First-principles data

HSEsol predicts that PdNi2Ga [P4/mmm] (+1.6% equibiaxial strain in (110)) has a total magnetic moment per atom of 0.32 μB per atom.